* HfO2 (Pca21), N on O's site next to Ti on Hf's site, charge 0, spin 1/2, on the O site with 3 Hf at a mean 2.10 Å, about C1 symmetry, nucleus: Hf with 6 O at 2.02 to 2.26 Å and 1 N at 2.26 Å, 2.26 Å from the atom with the most spin: PBEsol on HSE06 geometries (remark: this charge is never the stable one; the electron may be partly the host's own) ∫(ρ↑ − ρ↓) dV over the atom's Voronoi cell -0.004 electrons